Calculated properties

GGA-PBEsol run on MgSrCu2 (space group P6_3/mmc) finished: volume = 22.3 Å³/atom
PET-OMat-S (machine-learned potential) run on AlB3NAs3 (space group Pm) finished: lowest optical phonon at the zone centre (negative if imaginary) = -144.9 cm⁻¹
GGA-PBEsol run on InGaAl2O6 (space group R-3) (remark: doubtful) finished: hole mass (harmonic mean over directions) = 1.927 m_e
HISS run on Ba2PdPtTe2 (space group Pc) finished: volume = 29.1 Å³/atom